a Ba₂CoB₂O₆(010) slab (C2/m) (7.9 Å film) was studied in r²SCAN+rVV10 (remark: not the ground state), where its electron affinity equals 2.77 eV.